Calculated properties

Calculations on AgInOS [P2_1/c] (using the AgGaOS cell parameters) with GAM yield a hole mass (harmonic mean over directions) of 2.842 m_e and a median energy of the optical transitions of 5.040 eV. With r2SCAN, we obtain for Mg2LiAlTe4 [I-42m] a hole mass (harmonic mean over directions) of 0.568 m_e. Calculations on C4O2Se4 [P2_1/c] (under biaxial strain of +1.5% in the (010) plane, other dimensions fixed) with r2SCAN+D4 yield a hole mass (harmonic mean over directions) of 3.442 m_e, an energy relative to the unstrained cell of 1.030 meV/atom and a mean in-plane stress, positive in tension of 0.528 GPa. Calculations on cesium tetrafluoroarsenate(III) [C2] with r2SCAN (remark: doubtful) yield a hole mass (harmonic mean over directions) of 5.731 m_e. With r2SCAN, we obtain for AgAlSnO4 [I-4] (remark: doubtful: the gap is so narrow that the bands may be inverted) a hole mass (harmonic mean over directions) of 3.251 m_e. Calculations on C26H26S2 [P-1] (external pressure of 1 GPa) with r2SCAN+rVV10 yield a hole mass (harmonic mean over directions) of 1.621 m_e. Calculations on YSeO3F [P-1] with vdW-DF-cx yield a hole mass (harmonic mean over directions) of 2.136 m_e. Calculations on cubic perovskite lanthanum gallate with HSE06 (remark: doubtful) yield a hole mass (harmonic mean over directions) of 0.919 m_e. Calculations on B-tantalum(V) oxide (-4.5% [100] uniaxial strain, lateral dimensions fixed) with HSE06 (remark: doubtful) yield a hole mass (harmonic mean over directions) of 3.664 m_e. Calculations on GaSnO3 [P-31m] (using the AlSnO3 cell parameters) with PBEsol yield a hole mass (harmonic mean over directions) of 0.778 m_e, a shear modulus (Hill average) of 32.38 GPa, a Young's modulus (Hill average) of 89.82 GPa, an elastic constant C11 of 240.5 GPa and an elastic constant C12 of 112.6 GPa. With HSE06, we obtain for Cs6GaBAs4 [C2] (remark: doubtful) a hole mass (harmonic mean over directions) of 1.883 m_e. Calculations on H4MnNBr3 [P6_3] with r2SCAN (remark: not the ground state; doubtful) yield a hole mass (harmonic mean over directions) of 2.111 m_e. Calculations on NaLaIn2Cl6 [R3] with AM05 (remark: doubtful) yield a hole mass (harmonic mean over directions) of 4.891 m_e. Calculations on HfPtSSe3 [Cm] with LAK yield a hole mass (harmonic mean over directions) of 1.262 m_e and a median energy of the optical transitions of 3.673 eV. Calculations on RuAgF6 [P-31c] (at 20 GPa) with HSE06 (remark: doubtful) yield a hole mass (harmonic mean over directions) of 1.575 m_e. Calculations on zinc aluminate spinel [Fd-3m] (+0.5% [110] uniaxial strain) with HSE06 (remark: doubtful) yield a hole mass (harmonic mean over directions) of 0.927 m_e. With GLLB-SC, we obtain for C7H10O5 [P21] (remark: doubtful) a hole mass (harmonic mean over directions) of 6.992 m_e. Calculations on Cd4AtI7 [Cm] with HSE06 (remark: doubtful) yield a hole mass (harmonic mean over directions) of 0.786 m_e. Calculations on SNF3 [Pnma] (external pressure of 4 GPa) with r2SCAN+D3(BJ) yield a hole mass (harmonic mean over directions) of 2.095 m_e. Calculations on C6H8Al2O4 [P-1] (-1% [001] uniaxial strain) with rVV10 (remark: doubtful) yield a hole mass (harmonic mean over directions) of 1.240 m_e. With PBEsol, we obtain for CdZn3Se3Te [Imm2] a hole mass (harmonic mean over directions) of 0.190 m_e. With optB88-vdW, we obtain for titania [Ama2] (using the GeO2 cell parameters) a hole mass (harmonic mean over directions) of 2.463 m_e. In the lab, unstrained TiO2 (anatase, I41/amd) shows a hole mass of 0.8 m_e. With r2SCAN+D3(BJ), we obtain for C4H12Br6O4Ta2 [P-1] (under biaxial strain of -4.5% in the (001) plane, other dimensions fixed) a hole mass (harmonic mean over directions) of 2.785 m_e, an energy relative to the unstrained cell of 6.818 meV/atom and a mean in-plane stress, positive in tension of -1.976 GPa. Calculations on RbBe4P3 [R-3m] with r2SCAN yield a hole mass (harmonic mean over directions) of 0.418 m_e.